Calculated properties

When Sc_Si defect 2.8 Å beneath the Si/Ti-terminated (131) surface of C54 TiSi₂ (shortest axis a, longest axis c) is calculated with rev-vdW-DF2, the height of Sc above the clean surface's top atoms is -2.80 Å, the displacement of Sc from the lattice site is 0.05 Å, the distance from Sc to the nearest Si is 2.65 Å, the distance from Sc to the nearest Ti is 2.71 Å, the Bader charge of Sc is 1.16 e and the largest displacement of a host atom is 0.25 Å.